## TeO2 (space group Fdd2), +2% uniaxial strain along [010]
SOGGA results
remark: doubtful: it relaxed to a cell whose proportions differ from the given one's by over 8%
E(ε) − E(0): 1.920 meV atom⁻¹
axial stress under uniaxial loading (tensile positive): 2.096 GPa

## wurtzite ZnS (space group P6₃mc), +1.5% uniaxial strain along [1-100]
PET-OMat-S (machine-learned potential) results
E(ε) − E(0): 1.369 meV atom⁻¹
axial stress under uniaxial loading (tensile positive): 1.424 GPa

## rutile SnO₂ (space group P4₂/mnm), +1.5% shear strain between [001] and [110]
SOGGA results
E(ε) − E(0): 0.768 meV atom⁻¹
shearing stress (τ): 1.339 GPa

## tetragonal TiGeO₄ (space group I4̄m2), +1.2% biaxial strain in the (001) plane
PET-OMAD-S+D3(BJ) (machine-learned potential) results
E(ε) − E(0): 2.751 meV atom⁻¹
direction-averaged in-plane stress σip (positive for tension): 3.347 GPa